DFT results

trigonal Li3CeSb2 (P-3m1) / r2SCAN / F_vib(50 K): 36 meV/atom / F_vib(100 K): 32 meV/atom / F_vib(200 K): 13 meV/atom / F_vib(298 K): -16 meV/atom / F_vib(600 K): -146 meV/atom / F_vib(1000 K): -377 meV/atom
trigonal CaAg2Te2 (P-3m1) / r²SCAN+rVV10 / F_vib(50 K): 16 meV/atom / F_vib(100 K): 7 meV/atom / F_vib(200 K): -25 meV/atom / F_vib(298 K): -69 meV/atom / F_vib(600 K): -248 meV/atom / F_vib(1000 K): -546 meV/atom
tetragonal Ni4Pt (I4/m) / r2SCAN / F_vib(50 K): 34 meV/atom / F_vib(100 K): 32 meV/atom / F_vib(200 K): 16 meV/atom / F_vib(298 K): -11 meV/atom / F_vib(600 K): -134 meV/atom / F_vib(1000 K): -357 meV/atom
monoclinic Ac2(CN2)S2 (C2/m) / r2SCAN / F_vib(50 K): 67 meV/atom / F_vib(100 K): 64 meV/atom / F_vib(200 K): 48 meV/atom / F_vib(298 K): 24 meV/atom / F_vib(600 K): -88 meV/atom / F_vib(1000 K): -291 meV/atom
tetragonal CuGa3As2Se2 (P-4m2) / r2SCAN / F_vib(50 K): 31 meV/atom / F_vib(100 K): 26 meV/atom / F_vib(200 K): 7 meV/atom / F_vib(298 K): -24 meV/atom / F_vib(600 K): -160 meV/atom / F_vib(1000 K): -400 meV/atom
monoclinic LiCa2SiN3 (P21/c) / r2SCAN / F_vib(50 K): 75 meV/atom / F_vib(100 K): 74 meV/atom / F_vib(200 K): 67 meV/atom / F_vib(298 K): 53 meV/atom / F_vib(600 K): -24 meV/atom / F_vib(1000 K): -181 meV/atom
cubic RbPdF3 (Pm-3m) / r2SCAN / F_vib(50 K): 35 meV/atom / F_vib(100 K): 31 meV/atom / F_vib(200 K): 12 meV/atom / F_vib(298 K): -18 meV/atom / F_vib(600 K): -150 meV/atom / F_vib(1000 K): -385 meV/atom
GdY3O6 (C2) / r2SCAN / F_vib(50 K): 58 meV/atom / F_vib(100 K): 56 meV/atom / F_vib(200 K): 47 meV/atom / F_vib(298 K): 30 meV/atom / F_vib(600 K): -61 meV/atom / F_vib(1000 K): -239 meV/atom
tetragonal ordered AgIn0.5Al0.5Se2 (I-4) / r²SCAN+rVV10 / F_vib(50 K): 26 meV/atom / F_vib(100 K): 19 meV/atom / F_vib(200 K): -8 meV/atom / F_vib(298 K): -45 meV/atom / F_vib(600 K): -203 meV/atom / F_vib(1000 K): -472 meV/atom
cubic Fe9Co7 (Pm-3m) / r2SCAN / F_vib(50 K): 44 meV/atom / F_vib(100 K): 42 meV/atom / F_vib(200 K): 32 meV/atom / F_vib(298 K): 12 meV/atom / F_vib(600 K): -92 meV/atom / F_vib(1000 K): -287 meV/atom
monoclinic SrCaYRuO6 (Pc) / r2SCAN / F_vib(50 K): 59 meV/atom / F_vib(100 K): 57 meV/atom / F_vib(200 K): 47 meV/atom / F_vib(298 K): 29 meV/atom / F_vib(600 K): -64 meV/atom / F_vib(1000 K): -244 meV/atom
monoclinic germanium monosulfide (P21/m) / r²SCAN+rVV10 / F_vib(50 K): 33 meV/atom / F_vib(100 K): 30 meV/atom / F_vib(200 K): 11 meV/atom / F_vib(298 K): -18 meV/atom / F_vib(600 K): -149 meV/atom / F_vib(1000 K): -382 meV/atom
rhombohedral La2CuRhO6 (R-3) / r2SCAN / F_vib(50 K): 54 meV/atom / F_vib(100 K): 51 meV/atom / F_vib(200 K): 39 meV/atom / F_vib(298 K): 19 meV/atom / F_vib(600 K): -83 meV/atom / F_vib(1000 K): -274 meV/atom
MgMnTeO6 (P-31c) / r²SCAN+U / F_vib(50 K): 79 meV/atom / F_vib(100 K): 78 meV/atom / F_vib(200 K): 73 meV/atom / F_vib(298 K): 61 meV/atom / F_vib(600 K): -9 meV/atom / F_vib(1000 K): -156 meV/atom
tetragonal Sr4BiSbO (I4mm) / r²SCAN+rVV10 / F_vib(50 K): 23 meV/atom / F_vib(100 K): 16 meV/atom / F_vib(200 K): -10 meV/atom / F_vib(298 K): -48 meV/atom / F_vib(600 K): -207 meV/atom / F_vib(1000 K): -478 meV/atom
V3O5 (P-1) / r²SCAN+U / F_vib(50 K): 72 meV/atom / F_vib(100 K): 72 meV/atom / F_vib(200 K): 66 meV/atom / F_vib(298 K): 54 meV/atom / F_vib(600 K): -20 meV/atom / F_vib(1000 K): -172 meV/atom
YFe2Ge2 (I4/mmm) / r2SCAN / F_vib(50 K): 33 meV/atom / F_vib(100 K): 30 meV/atom / F_vib(200 K): 13 meV/atom / F_vib(298 K): -15 meV/atom / F_vib(600 K): -143 meV/atom / F_vib(1000 K): -371 meV/atom
monoclinic La2NiTiO6 (P21/c) / r²SCAN+U / F_vib(50 K): 59 meV/atom / F_vib(100 K): 57 meV/atom / F_vib(200 K): 47 meV/atom / F_vib(298 K): 29 meV/atom / F_vib(600 K): -65 meV/atom / F_vib(1000 K): -245 meV/atom
CsTbZnSe3 (Cmcm) / r²SCAN+rVV10 / F_vib(50 K): 21 meV/atom / F_vib(100 K): 14 meV/atom / F_vib(200 K): -13 meV/atom / F_vib(298 K): -51 meV/atom / F_vib(600 K): -213 meV/atom / F_vib(1000 K): -489 meV/atom
monoclinic AgIrF5 (C2/c) / r2SCAN / F_vib(50 K): 49 meV/atom / F_vib(100 K): 45 meV/atom / F_vib(200 K): 28 meV/atom / F_vib(298 K): 2 meV/atom / F_vib(600 K): -116 meV/atom / F_vib(1000 K): -329 meV/atom
Sc5SeS4 (R-3m) / r2SCAN / F_vib(50 K): 39 meV/atom / F_vib(100 K): 37 meV/atom / F_vib(200 K): 22 meV/atom / F_vib(298 K): -2 meV/atom / F_vib(600 K): -119 meV/atom / F_vib(1000 K): -332 meV/atom
monoclinic InGa2Sb3 (Cc) / r²SCAN+rVV10 / F_vib(50 K): 24 meV/atom / F_vib(100 K): 18 meV/atom / F_vib(200 K): -6 meV/atom / F_vib(298 K): -43 meV/atom / F_vib(600 K): -197 meV/atom / F_vib(1000 K): -461 meV/atom
tetragonal CsAgCl2 (P4/nmm) / r²SCAN+rVV10 / F_vib(50 K): 16 meV/atom / F_vib(100 K): 7 meV/atom / F_vib(200 K): -27 meV/atom / F_vib(298 K): -72 meV/atom / F_vib(600 K): -254 meV/atom / F_vib(1000 K): -556 meV/atom
orthorhombic SrAl2Te2Se2 (Cccm) / r²SCAN+rVV10 / F_vib(50 K): 30 meV/atom / F_vib(100 K): 24 meV/atom / F_vib(200 K): 0.0 meV/atom / F_vib(298 K): -34 meV/atom / F_vib(600 K): -181 meV/atom / F_vib(1000 K): -435 meV/atom